First-principles data

crystal & system & method & quadrupole coupling eQVzz/h of ²⁷Al [MHz] & field-gradient asymmetry η & net spin on the atom (in its Voronoi cell) [electrons] & net s spin on the atom (in its PAW sphere) [electrons] & net p spin on the atom (in its PAW sphere) [electrons] & net d spin on the atom (in its PAW sphere) [electrons] \\
\hline
wurtzite AlN & W$_{\mathrm{Al}}$, charge +2, spin 1/2, about Cs symmetry, nucleus: Al with 4 N at 1.86 to 1.94 Å, 3.08 Å from the atom with the most spin & HSE & 8.57 & 0.52 & 0.011 & 0.004 & 0.004 & 0.002 \\